First-principles data

When Ag3InP2O8 (No. 12) (biaxial ε∥ = -1.5%, (001) plane) is calculated with MACE-MPA-0 (machine-learned potential), the ΔE vs. the undeformed cell is 1.966 meV atom⁻¹ and the avg. in-plane stress (+ = tension) is -1.569 GPa.
We ran r²SCAN on HgAl2Po4 (No. 82) (under biaxial strain of +3% in the (001) plane, other dimensions fixed) and found that its ΔE vs. the undeformed cell is 10.57 meV atom⁻¹ and its avg. in-plane stress (+ = tension) is 1.508 GPa.
We ran SOGGA on Ti2CdI4 (C2/m) (+1.6% biaxial strain in the (001) plane, other dimensions held) and found that its ΔE vs. the undeformed cell is 1.772 meV atom⁻¹ and its avg. in-plane stress (+ = tension) is 0.690 GPa.
We ran MACE-MPA-0 (machine-learned potential) on SrGa2 (No. 191) (+4.5% strain along the [1-100] axis, no transverse cell relaxation) and found that its ΔE vs. the undeformed cell is 14.49 meV atom⁻¹ and its uniaxial stress (+ tensile, − compressive) is 3.623 GPa.